[rev-vdW-DF2] Ni2Se3 [#166], on the lattice of Pt2Se3: electronic DOS in a window of about ±0.2 eV centered on the Fermi energy = 0.652 states/eV per atom
[rev-vdW-DF2] NbSiSe [#129], +1.6% biaxial strain in the (001) plane: mean atomic volume = 18.5 Å³ per atom
[DFT (PBEsol)] ordered Sr0.25Ca1.75Ni [#1]: electronic DOS in a window of about ±0.4 eV centered on the Fermi energy = 0.815 states/eV per atom
[DFT (r2SCAN)] ThLi2As2 [#164]: electron band mass = 0.62 mₑ
[r2SCAN+rVV10] Sn6Ge5Si [#156]: computed energy band gap = 0.00 eV
[DFT (PBEsol)] NiCoFeMn [#160]: mean atomic volume = 10.4 Å³ per atom
[DFT (PBEsol)] CuKCsBrCl6 [#119]: computed energy band gap = 0.54 eV
[rVV10] C10H8BrN3O2 [#11], -2% biaxial strain in the (001) plane: computed energy band gap = 2.12 eV
[DFT (PBEsol)] SnRuLa3 [#221] (remark: without LO-TO splitting): highest optical phonon frequency at Γ = 132 cm^-1
[DFT (r2SCAN)] ULi4K2O6 [#164] (remark: doubtful): reciprocal of the direction-averaged inverse hole effective mass = 2.316 mₑ
[DFT (PBEsol)] MnLaNP [#129]: m_L (most magnetic element) = 0.012 Bohr magnetons, Poisson's ratio ν_H in the Hill approximation = 0.284, polycrystalline P-wave velocity = 6.436 km/s, speed of sound (shear waves, polycrystal) = 3.535 km/s, θ_D from the mean sound velocity = 481.2 K
[MACE-MPA-0 (machine-learned potential)] Sn3Bi2Sb6 [#160]: mean atomic volume = 31.6 Å³ per atom
[GAM] B6PBi3Sb2 [#156] (remark: without LO-TO splitting): highest optical phonon frequency at Γ = 751 cm^-1
[TM] Pd2CuIn [P4/mmm], +1% biaxial strain in the (110) plane: computed energy band gap = 0.00 eV
[optB88-vdW] Cs2SeI6 [#225]: Poisson's ratio ν_H in the Hill approximation = 0.290, polycrystalline P-wave velocity = 2.254 km/s, speed of sound (shear waves, polycrystal) = 1.226 km/s, θ_D from the mean sound velocity = 115.9 K
[r2SCAN+rVV10] NiHfGeSi [#129] (remark: doubtful: it includes the strain energy of another functional's geometry): ΔE_f = -0.62 eV per atom